Within r2SCAN, TiTaN (space group P3m1, trigonal) is found to have a bare Drude plasma energy of 3.37 eV, a minimum unscreened plasma energy over polarizations of 3.13 eV, an energy of the lowest-lying plasmon of 11.31 eV, a total solar absorptance of an opaque surface of 45 %, a light transmittance τ_v of a 10 nm layer of 22 % and a hyperbolic window width of 0.00 eV. Within r2SCAN, Ca₂CuZn (space group P4/mmm, tetragonal) is found to have a bare Drude plasma energy of 6.05 eV, a minimum unscreened plasma energy over polarizations of 6.00 eV, an energy of the lowest-lying plasmon of 11.22 eV, a LSPR quality factor −ε′/ε″ (λ = 633 nm) of 1.1, a total solar absorptance of an opaque surface of 29 % and a light transmittance τ_v of a 10 nm layer of 55 %. Within r2SCAN, W2Mn3Si (space group P63/mmc) is found to have a bare Drude plasma energy of 1.97 eV, a minimum unscreened plasma energy over polarizations of 1.82 eV, an energy of the lowest-lying plasmon of 23.43 eV, a total solar absorptance of an opaque surface of 40 %, a light transmittance τ_v of a 10 nm layer of 17 % and a hyperbolic window width of 0.00 eV. AgGe2Te4 (space group P-42m) was studied in r2SCAN+rVV10, where its bare Drude plasma energy equals 2.96 eV, its minimum unscreened plasma energy over polarizations equals 2.74 eV, its energy of the lowest-lying plasmon equals 0.85 eV, its optical transparency window width ΔE above the plasmon equals 0.00 eV, its total solar absorptance of an opaque surface equals 65 % and its light transmittance τ_v of a 10 nm layer equals 45 %.